DFT results

## Ca2CdSeS2 (Cmcm)
r2SCAN+rVV10 results
volumetric mass density: 3.39 g cm⁻³
energy relative to the most stable decomposition products: 174 meV atom⁻¹
cohesive energy: 4.16 eV/atom

## Y3Cu3Sb4 (I-43d)
DFT (PBEsol) results
volumetric mass density: 7.42 g cm⁻³
energy relative to the most stable decomposition products: -36 meV atom⁻¹

## monoclinic NiSn3Y3 (C2/m)
r2SCAN+rVV10 results
volumetric mass density: 6.69 g cm⁻³
energy relative to the most stable decomposition products: 16 meV atom⁻¹
cohesive energy: 4.86 eV/atom
DOS at the Fermi level: 0.50 per eV per atom

## PuBi2 (Cmcm)
r2SCAN+rVV10 results
volumetric mass density: 12.40 g cm⁻³
energy relative to the most stable decomposition products: -73 meV atom⁻¹
cohesive energy: 3.50 eV/atom
DOS at the Fermi level: 0.88 per eV per atom